Calculated properties

1. Ti2MoAl [P4/mmm]: DFT-PBEsol elastic stiffness c13 99.73 GPa, elastic stiffness c33 210.6 GPa, elastic stiffness c44 53.17 GPa, polycrystalline Poisson's ratio ν (Hill average) 0.314, aggregate compressional wave velocity V_P 6.280 km/s, polycrystalline transverse sound velocity 3.270 km/s